m-hafnium(IV) oxide, tin–nitrogen complex (SnHf–NO), charge +1, on the O site with 3 Hf at 2.04 to 2.14 Å
functional: DFT (r2SCAN)
remark: such values missed their lab check
initial-state O 1s binding-energy shift from the perfect crystal (one atom 2.1 Å from the defect's centre): 2.00 eV
initial-state O 1s binding-energy shift from the perfect crystal (one atom 2.2 Å from the defect's centre): 0.13 eV
initial-state O 1s binding-energy shift from the perfect crystal (one atom 2.3 Å from the defect's centre): 0.28 eV
initial-state O 1s binding-energy shift from the perfect crystal (one atom 2.4 Å from the defect's centre): -0.21 eV
initial-state O 1s binding-energy shift from the perfect crystal (one atom 2.6 Å from the defect's centre): 0.42 eV
initial-state O 1s binding-energy shift from the perfect crystal (one atom 2.7 Å from the defect's centre): 0.20 eV